Calculated properties

Calculations on a surface N atom (bonded to 3 Si; 2.1 Å below the surface's top heavy atom; one of 11 alike) of amorphous Si3N4 with 4.3 F and 4.3 NH per nm² with PBEsol ΔSCF on r2SCAN+rVV10 geometries (remark: its lab check passed, but had no case like this; one small patch, and a learned potential made the glass; the surface is metastable, as it has a lower form) yield a N 1s BE (vs. E_vac, one-point calibration to experiment) of 403.26 eV and a ΔBE(N 1s) vs. the substrate peak of 0.33 eV.